Computed values

## NaBO2 (space group I-42d)
DFT (PBEsol) results
energy of formation: -2.2 eV/atom
experiment: NaBO2 (R-3c): formation enthalpy = -977 kJ/mol (298 K)